Q: What does harmonic transition-state theory on r²SCAN+rVV10//rev-vdW-DF2 give for MoO2I2* → MoOI2* + O* on Mo(321) precovered with 12.6 NH/nm² (1.11 nm² cell) (remark: the same calculation in rev-vdW-DF2 missed its lab check on clean surfaces' barriers; the barrier may be too high, as the path starts above the reactants' lowest state; the layer rearranges into a higher form than its reference, and a lower one may exist; may be too fast, as any rise to the separated fragments isn't counted)?
A: The log10 γ (reaction probability per gas-phase collision with the surface, no blocking by the layer, 300 °C) is 0.0.

Task: estimate the harmonic transition-state theory on RPBE//rev-vdW-DF2 result for the reaction CH3OH* → CH3O* + H* on Rh(211) precovered with 1.7 (MeCp) per nm² (1.78 nm² cell) (remark: the layer has a lower arrangement that the search missed; any barrier to entering the layer is left out).
Answer: log10 γ (reaction probability per gas-phase collision with the surface, no blocking by the layer, 300 °C) -7.2

Q: What does harmonic transition-state theory on optB88-vdW//rev-vdW-DF2 give for RuCl2(CO)3* → RuCl(CO)3* + Cl* on Ru(0001) precovered with 7.9 NH/nm² (1.02 nm² cell) (remark: the same calculation in rev-vdW-DF2 missed its lab check on clean surfaces' barriers; the barrier may be too high, as the path starts above the reactants' lowest state; the layer rearranges into a higher form than its reference, and a lower one may exist; may be too fast, as any rise to the separated fragments isn't counted)?
A: The log10 γ (reaction probability per gas-phase collision with the surface, no blocking by the layer, 300 °C) is 0.0.

Q: What does harmonic transition-state theory on rev-vdW-DF2 give for the reaction RuF5* → RuF4* + F* on Al-terminated RuAl(100) precovered with 14.9 H per nm² (1.07 nm² cell) (remark: this method missed its lab check on clean surfaces' barriers; the layer rearranges into a higher form than its reference, and a lower one may exist; any barrier to entering the layer is left out; may be too fast, as any rise to the separated fragments isn't counted)?
A: The log10 γ (reaction probability per gas-phase collision with the surface, no blocking by the layer, 300 °C) is 0.0.

Task: estimate the harmonic transition-state theory on rev-vdW-DF2 result for the reaction IrCl3* → IrCl2* + Cl* on Si-terminated IrSi(011) (axes b < a < c) precovered with 3.8 N(CH3)2 per nm² (1.57 nm² cell) (remark: this method missed its lab check on clean surfaces' barriers; the saddle has no imaginary mode on a rigid slab; the layer rearranges into a higher form than its reference, and a lower one may exist; an earlier saddle may be higher; may be too fast, as any rise to the separated fragments isn't counted).
Answer: log10 γ (reaction probability per gas-phase collision with the surface, no blocking by the layer, 300 °C) 0.0

Task: estimate the harmonic transition-state theory on r²SCAN+rVV10//rev-vdW-DF2 result for HCOOH* → HCOO* + H* on Ir(111) precovered with 3.9 CO/nm² (1.03 nm² cell) (remark: the same calculation in rev-vdW-DF2 missed its lab check on clean surfaces' barriers; any barrier to entering the layer is left out).
Answer: log10 γ (reaction probability per gas-phase collision with the surface, no blocking by the layer, 300 °C) -0.1

Task: estimate the harmonic transition-state theory on rev-vdW-DF2 result for the reaction Ti(CH3)2Cp2* → Ti(CH3)Cp2* + CH3* on Si-terminated C54-TiSi2(111) precovered with 8.8 Cl per nm² (1.82 nm² cell) (remark: this method missed its lab check on clean surfaces' barriers; the barrier may be far too high, as the path may not begin at the reactant's lowest pose; the surface itself rearranges; counts from the reactant's rearranged layer; the top may be too high, as its layer is in a higher form than the reactant's; may include a further rebuilding of the surface; any barrier to entering the layer is left out; no saddle, and the path may rise further; may be too fast, as any rise to the separated fragments isn't counted).
Answer: log10 γ (reaction probability per gas-phase collision with the surface, no blocking by the layer, 300 °C) -4.8

Task: estimate the harmonic transition-state theory on optB88-vdW//rev-vdW-DF2 result for the reaction Si2H6* → 2 SiH3* on Si-terminated tetragonal WSi2(112) precovered with 14.5 Si per nm² (1.24 nm² cell) (remark: the same calculation in rev-vdW-DF2 missed its lab check on clean surfaces' barriers; the layer rearranges into a lower form than its reference; the search may have missed a lower arrangement of the layer).
Answer: log₁₀ of the surface reaction probability per collision from the gas phase at 300 °C -7.7

Task: estimate the harmonic transition-state theory on rev-vdW-DF2 result for SiHCl3(ads) → SiCl3(ads) + H(ads) on Si-terminated RhSi(011), MnP structure with axes b < a < c, at an F precoverage of 10.1 nm⁻² (1.58 nm² cell) (remark: this method missed its lab check on clean surfaces' barriers; the layer has a lower arrangement that the search missed; the surface itself rearranges; counts from the reactant's rearranged layer; the top may be too high, as its layer is in a higher form than the reactant's; may include a further rebuilding of the surface; any barrier to entering the layer is left out; may be too fast, as any rise to the separated fragments isn't counted).
Answer: log10 γ (reaction probability per gas-phase collision with the surface, no blocking by the layer, 300 °C) -6.7

Q: What does harmonic transition-state theory on RPBE//rev-vdW-DF2 give for the reaction SiH3N(CH3)2* → SiH2N(CH3)2* + H* on Ni/Si-terminated NiSi(111) precovered with 1.9 acac per nm² (1.54 nm² cell, acac: acetylacetonate) (remark: the saddle has no imaginary mode on a rigid slab; may be too fast, as any rise to the separated fragments isn't counted)?
A: The log10 γ (reaction probability per gas-phase collision with the surface, no blocking by the layer, 300 °C) is -13.2.

Task: estimate the harmonic transition-state theory on RPBE//rev-vdW-DF2 result for CoH(PF3)4* → CoH(PF3)3* + PF3* on Cl-precovered (6.4 nm⁻²) Co/Si-terminated CoSi(100) (1.56 nm² cell) (remark: may be too fast, as any rise to the separated fragments isn't counted).
Answer: log10 γ (reaction probability per gas-phase collision with the surface, no blocking by the layer, 300 °C) -24.3

Task: estimate the harmonic transition-state theory on RPBE//rev-vdW-DF2 result for the reaction Al(CH3)2Cl* → Al(CH3)2* + Cl* on Al/Ni-terminated NiAl(110) precovered with 22.4 Ni per nm² (0.94 nm² cell) (remark: the surface itself rearranges; the layer rearranges into a higher form than its reference, and a lower one may exist).
Answer: log₁₀ of the surface reaction probability per collision from the gas phase at 300 °C 0.0

Task: estimate the harmonic transition-state theory on r²SCAN+rVV10//rev-vdW-DF2 result for H elimination from adsorbed SiH2I2 to adsorbed SiHI2 on Si-terminated PtSi(011) (lattice axes b < a < c) carrying 10.1 F/nm² (1.58 nm² cell) (remark: the same calculation in rev-vdW-DF2 missed its lab check on clean surfaces' barriers; the layer has a lower arrangement that the search missed; the surface itself rearranges; counts from the reactant's rearranged layer; the top may be too high, as its layer is in a higher form than the reactant's; may include a further rebuilding of the surface; any barrier to entering the layer is left out).
Answer: log10 γ (reaction probability per gas-phase collision with the surface, no blocking by the layer, 300 °C) -3.2